Computed values

We ran r²SCAN on BaCuSn3 (space group I4mm) and found that its Ba-5d N(EF) per eV per Ba atom is 0.15, its Cu-3d N(EF) per eV per Cu atom is 0.064, its Sn-5s N(EF) per eV per Sn atom is 0.052 and its Sn-5p N(EF) per eV per Sn atom is 0.26.
We ran r2SCAN+U on Ni3O4 (space group C2/m) and found that its Ni-3d N(EF) per eV per Ni atom is 0.027 and its O-2p N(EF) per eV per O atom is 0.035.
We ran r²SCAN on Ba4Pd3Si (space group Pmm2) and found that its Ba-5d N(EF) per eV per Ba atom is 0.40, its Pd-4d N(EF) per eV per Pd atom is 0.18 and its Si-3p N(EF) per eV per Si atom is 1.05.
We ran r2SCAN+rVV10 on AuSnBi2 (space group P4/nmm) and found that its Au-5d N(EF) per eV per Au atom is 0.090, its Sn-5s N(EF) per eV per Sn atom is 0.074, its Sn-5p N(EF) per eV per Sn atom is 0.51, its Bi-6s N(EF) per eV per Bi atom is 0.021 and its Bi-6p N(EF) per eV per Bi atom is 0.48.
We ran r²SCAN on Mg5Zn12Al2 (space group C2/m) and found that its Zn-3d N(EF) per eV per Zn atom is 0.008 and its Al-3p N(EF) per eV per Al atom is 0.35.
When Cu13Si2 (space group P-1) is calculated with r²SCAN, the Cu-3d N(EF) per eV per Cu atom is 0.089 and the Si-3p N(EF) per eV per Si atom is 0.36.
When Pr5Zr3Ni16As12 (space group P-62m) is calculated with r²SCAN, the Pr-5d N(EF) per eV per Pr atom is 0.27, the Zr-4d N(EF) per eV per Zr atom is 0.66, the Ni-3d N(EF) per eV per Ni atom is 0.66, the As-4s N(EF) per eV per As atom is 0.011 and the As-4p N(EF) per eV per As atom is 0.28.
When Nb3AuSn (space group P21/m) is calculated with r²SCAN, the Nb-4d N(EF) per eV per Nb atom is 0.71, the Au-5d N(EF) per eV per Au atom is 0.15, the Sn-5s N(EF) per eV per Sn atom is 0.027 and the Sn-5p N(EF) per eV per Sn atom is 0.12.